{"compound": "Ba2TeCl2", "space_group": "#164", "method": "the RPA on formation and cohesion (on r2SCAN's orbitals)", "cohesive energy by the RPA [eV per atom]": 4.22, "formation energy by the RPA [eV per atom]": -2.59}
{"compound": "Ni4GeB", "space_group": "#11", "system": "(001) surface, NM calculation", "method": "r2SCAN", "surface energy [J/m2]": 1.73}